Computed values

crystal & symmetry & system & functional & result \\
\hline
Nb$_8$Rh & I4/mmm & - & rVV10 & atomic volume 18.0 Å³ per atom \\
HfZrTi$_2$Pd$_2$ & I4/mmm & ordered, space group I4/mmm, 80% unlike pairs & r2SCAN meta-GGA & D(E) averaged from about 0.4 eV below to about 0.4 eV above E$_F$ 0.703 states/eV per atom; ΔE relative to the I4/mmm ordered structure (100% unlike pairs) 0.113 meV/atom \\
Ti$_2$GeAs$_3$ & P$\bar{4}$m2 & - & SG4 & atomic volume 16.2 Å³ per atom \\
InSnBi & Pnma & - & r2SCAN meta-GGA & D(E) averaged from about 0.4 eV below to about 0.4 eV above E$_F$ 0.511 states/eV per atom \\